Computed values

Task: estimate the DFT-PBEsol result for LaLuO3 (lanthanum lutetium oxide) (P-6m2, No. 187).
Answer: stiffness matrix element C13 52.81 GPa, stiffness matrix element C33 333.6 GPa, stiffness matrix element C44 31.52 GPa, VRH Poisson's ratio 0.341, longitudinal sound velocity v_l (polycrystalline) 5.151 km s⁻¹ and polycrystalline transverse sound velocity 2.531 km s⁻¹

Task: estimate the hybrid DFT (HSE06) result for Y2AuAg (Fm-3m, No. 225).
Answer: ΔH_f -0.63 eV atom⁻¹